{"formula": "TiAlV2C4", "sg": "P-1", "case": "neutral V vacancy, 32-atom cell", "xc": "r²SCAN", "density of states within about 0.4 eV of the Fermi level [states/eV per atom]": 0.275}
{"formula": "Hg4TeSO8", "sg": "P2", "xc": "r²SCAN+D3(BJ)", "lattice constant a [Å]": 6.420, "lattice constant b [Å]": 4.565, "lattice constant c [Å]": 8.525, "density [g/cm³]": 7.247, "mean distance to the nearest neighbour [Å]": 1.817, "β of the conventional cell [°]": 91.64}
{"formula": "Al₂Mg₆Sr", "sg": "P4/mmm", "case": "neutral vacant magnesium site (Va_Mg) (site 1 of 3), 72-atom cell", "xc": "HSE06", "density of states within about 0.4 eV of the Fermi level [states/eV per atom]": 0.383}
{"formula": "B₂Rh₅Sc₂Ti", "sg": "P4/mbm", "case": "phosphorus dopant on a boron site (P_B), 1 in 8", "xc": "vdW-DF", "density of states within about 0.4 eV of the Fermi level [states/eV per atom]": 0.346}
{"formula": "copper aluminate", "sg": "Fd3̄m", "case": "niobium dopant on an aluminum site (Nb_Al), 1 in 8", "xc": "HSE06", "density of states within about 0.4 eV of the Fermi level [states/eV per atom]": 0.106, "spin polarisation near the Fermi level [%]": -99.81, "net spin moment of the cell [μB]": 2, "largest spin moment on one atom [μB]": 0.671}
{"formula": "AsAuO₃", "sg": "C2/m", "case": "(100) facet, 4.8 Å film", "xc": "r²SCAN", "electron affinity [eV]": 5.10}
{"formula": "Hf4Cr3C2N5", "sg": "R3m", "case": "Zr substituting for Hf (site 3 of 4), 8.33% Zr", "xc": "PBEsol+DMFT", "largest lasting moment of a d shell in the paramagnet [μB]": 2.239, "largest instantaneous moment of a d shell [μB]": 2.637}
{"formula": "Sb₆Y₅Zr", "sg": "C2/m", "xc": "PET-MAD-S 1.6 (machine-learned potential)", "volume [Å³ per atom]": 28.9}
{"formula": "C₅Ta₃TiV", "sg": "I4mm", "case": "neutral vacant tantalum site (Va_Ta) (site 3 of 3), 50-atom cell", "xc": "r²SCAN", "mean outward shift of the defect site's first shell of neighbours [Å]": 0.027, "largest shift of a host atom [Å]": 0.188}
{"formula": "Si₄Ti₃Zr₂", "sg": "P2₁/c", "case": "gallium dopant on a silicon site (Ga_Si) (next to 1 Si, 5 Ti and 3 Zr), 1 in 16", "xc": "OFR2", "remark": "doubtful: it includes the strain energy of another functional's geometry", "substitution energy [eV]": 0.85}
{"formula": "Fe₅PdPt₄", "sg": "P4/mmm", "xc": "HSE06", "net moment [μB per atom]": 1.84}
{"formula": "Ag₃Cl₄Li", "sg": "I4̄2m", "case": "(100) facet, 5.8 Å film", "xc": "HISS+SOC", "theoretical smallest direct gap [eV]": 4.562}
{"formula": "AuCu2In4", "sg": "C2/m", "case": "(100) surface, 3.6 Å film", "xc": "LDA", "density of states within about 0.2 eV of the Fermi level [states/eV per atom]": 0.545}
{"formula": "O₁₂V₅", "sg": "P1", "case": "titanium dopant on a vanadium site (Ti_V) (site 5 of 5), 10% Ti", "xc": "HSEsol", "theoretical gap between filled and empty levels [eV]": 1.912, "net spin moment of the cell [μB]": 1, "largest spin moment on one atom [μB]": 0.952}
{"formula": "AsNV₂", "sg": "P6₃/mmc", "case": "(112̄0) facet, 7.6 Å film", "xc": "r²SCAN", "work function [eV]": 4.68}
{"formula": "CdLi₂Se₂SiTe₂", "sg": "C2", "xc": "PBEsol", "mean electronic relative permittivity": 6.862, "long-wavelength refractive index (mean over directions)": 2.619}